According to HSE06+D3, tetragonal XeF2 (space group No. 139) (at 4 GPa) (remark: without LO-TO splitting) has an ω_max(Γ) of 530 cm-1.
At the GGA-PBEsol level, LuFeNS (space group P4/mmm) (remark: not the ground state; without LO-TO splitting) shows an ω_max(Γ) of 358 cm-1.